First-principles data

Formula; Space group; System; Theory; MLIP migration barrier of interstitial H along the lowest-energy path [eV]
TbAgAl₂; Cmcm; ion: H, by: interstitial, directions: 1; a learned potential (on structures that it relaxed and DFT didn't); 0.63
Mg₃FeO₄; Pm-3m; ion: H, by: interstitial, directions: 1; a learned potential (on structures that it relaxed and DFT didn't); 0.452